DFT results

- electron-impact fragmentation of Fe(CO)3(OH2) gas into the anion Fe(CO)3⁻ and the cation H2O⁺: r2SCAN-D4//ωB97X-D3(BJ) (remark: not checked against measurements; a ground state's spin is unsure) 0 K thermochemical threshold energy 11.30 eV
- cubic Mo3Si (#223), O at a vacancy trap on the Mo sublattice, O coordinated by 1 Si and 2 Mo: r2SCAN meta-GGA partial charge on oxygen from Bader analysis -1.42 e, volume of the O atom's Bader basin 10.3 Å³